HSE06 gives Pb₂VO(SeO₃)₃ (space group #14) a computed minimum direct band gap of 3.59 eV and a computed Eg^SOC of 3.54 eV.

HSE06 gives La6NiCl11 (space group C2/m) a computed minimum direct band gap of 0.47 eV.

GW (G0W0@r2SCAN) predicts that gamma-Ca2SiO4 (space group Pnma) has a computed minimum direct band gap of 7.37 eV, a renormalisation factor Z at the valence-band maximum of 0.80 and a Z(CBM) of 0.86.

HSE06 predicts that Zn₄MnTe₅ (space group #8) has a computed minimum direct band gap of 2.49 eV and a computed Eg^SOC of 2.28 eV.

HSE06 gives CuMoF₆ (space group #139) a computed minimum direct band gap of 2.38 eV.

HSE06 gives K2SeI2Br4 (space group I4/m) a computed minimum direct band gap of 2.44 eV, a computed Eg^SOC of 2.07 eV and a computed minimum vertical band gap in the presence of SOC of 2.25 eV.

HSE06 predicts that BaSn3S6 (space group P21/m) has a computed minimum direct band gap of 1.44 eV, a computed Eg^SOC of 1.14 eV and a computed minimum vertical band gap in the presence of SOC of 1.44 eV.

HSE06 predicts that Li₂Cd(CO₃)₂ (space group #148) has a computed minimum direct band gap of 6.10 eV and a computed Eg^SOC of 5.21 eV.